Simulation summary

When an As dangling bond (backed by one As, one Ga and one In) with added H near the interface of Al2O3 on As-terminated In0.5Ga0.5As(001) (depth 0.9 Å in the In₀.₅Ga₀.₅As, upper As-terminated (001) face against Al₂O₃, interface 1) is calculated with HSE06 (remark: one site in one model), the net spin moment (charge state 0) is 0.00 μB.

When a single ruthenium adatom on one pseudomorphic layer of Ru on Rh(111) is calculated with transition-state theory on RPBE with PBEsol's prefactor (remark: not checked against measurements; functionals disagree on its spin; the added element's arrangement is assumed), the rate per path of hopping in the easiest direction (25 °C) is 75000 s⁻¹, the rate per path of hopping in the easiest direction (100 °C) is 2.6e+06 s⁻¹, the rate per path of hopping in the easiest direction (250 °C) is 1.4e+08 s⁻¹ and the rate per path of hopping in the easiest direction (400 °C) is 1.3e+09 s⁻¹.

When a Zn atom (bonded to 4 O; 3.16 Å from the defect) at an O vacancy holding two H (charge 0; as two H on metals; the missing O was bonded to 3 In; nearest metals In at 2.0 Å, In at 2.4 Å, In at 2.5 Å, In at 2.6 Å and In at 3.1 Å) in a-In–Ga–Zn–O with cation ratio In:Ga:Zn = 5:1:6 is calculated with r2SCAN (remark: such values missed their lab check; a learned potential made the glass; includes a lasting rearrangement of the glass), the quadrupole coupling C_Q of ⁶⁷Zn is -11.0 MHz and the field-gradient asymmetry η is 0.49.

We ran r2SCAN + T-matrix and Boltzmann transport on a selenium dopant on a nitrogen site (Se_{N}) in wurtzite GaN (P6₃mc, No. 186) (q = +1, n_def = 1 × 10²⁰ cm⁻³, no scattering by free carriers) (remark: this method missed its lab check on dopants that give free carriers; the defect's scattering is probably a little low) and found that its mean phonon-defect scattering rate (1 THz) is 0.073 ns⁻¹, its mean phonon-defect scattering rate (1.5 THz) is 0.47 ns⁻¹, its mean phonon-defect scattering rate (2 THz) is 2.2 ns⁻¹, its mean phonon-defect scattering rate (3 THz) is 70 ns⁻¹, its mean phonon-defect scattering rate (4 THz) is 77 ns⁻¹ and its mean phonon-defect scattering rate (6 THz) is 54 ns⁻¹.

When V_C near the interface of SiO₂ on the polar faces of 4H-SiC (0.6 Å into 4H-SiC from interface 2 (C face, (0001̄), 4H-SiC/SiO₂), site bonded to 4 Si) is calculated with HSE06 (remark: one site in one model; this method missed its lab check), the effective correlation energy U (charge -1) is 0.23 eV.

We ran r2SCAN+rVV10 on the reaction Y(acac)* + F* + Hacac(g) → Y(acac)2* + HF(g) at a top Y atom (originally bonded to 3 O and 3 F) on surface-fluorinated bixbyite Y₂O₃(111) (F coverage: 3.1 atoms/nm²) (1.94 nm² slab cell) (remark: not checked against measurements; a state may be metastable) and found that its reaction energy of the ligand's uptake is 0.22 eV.

When an isolated pair of neutral N and La atoms (lowest electronic state found, relative to the separate atoms) is calculated with scalar-relativistic ωB97M-V (remark: not checked against measurements), the interaction energy (1.1 Å apart) is 30.90 eV, the interaction energy (1.2 Å apart) is 14.52 eV, the interaction energy (1.3 Å apart) is 4.817 eV, the interaction energy (1.4 Å apart) is -0.788 eV and the interaction energy (1.5 Å apart) is -3.898 eV.

When a slab model of the tetragonal HfO₂ (101) surface (P42/nmc, free-standing, 5 cation layers) (indices for (a, b, c) = (3.6, 3.6, 5.2) Å, 3 HCl(ads) per 45 Å² on each side) is calculated with r2SCAN+rVV10 (remark: not checked against measurements; it may have no barrier to the lower form; only metastable), the mean bond length in cation layer 1 (counted from the surface, mean of both faces) is 2.147 Å, the mean bond length in cation layer 2 (counted from the surface, mean of both faces) is 2.124 Å and the mean bond length in cation layer 3 (counted from the surface, mean of both faces) is 2.136 Å.